crystal & symmetry & case & functional & bulk modulus [GPa] \\
\hline
Co2RhMgC & #123 & - & PBEsol & 218 \\
BaCuPb2 & Cmcm & - & PET-OMat-S (machine-learned potential) & 36 \\
Cd3Ag3Mg2 & #187 & - & PBEsol & 78 \\
CuPdLa2Ge2 & #187 & - & PET-OMat-S (machine-learned potential) & 75 \\
BiLaNa2Se4 & #10 & - & PET-MAD-S 1.6 (machine-learned potential) & 35 \\
Ni2Pd & P2/m & - & MACE-MPA-0 (machine-learned potential) & 186 \\
Ir3Sc4 & #166 & - & PBEsol & 139 \\
NbVPt14 & Imm2 & - & SevenNet-0 (machine-learned potential) & 251 \\
InMg3Te4 & #65 & - & PET-OMat-S (machine-learned potential) & 44 \\
ordered Zr1.5Ti0.5CGa & #156 & constrained to the Zr3TiC2Sn2 lattice & PET-MAD-S 1.6 (machine-learned potential) & 89 \\
Pt2Pd3Co4 & #12 & - & PET-OMat-S (machine-learned potential) & 153 \\
Al3WCo2 & #115 & - & r2SCAN & 153 \\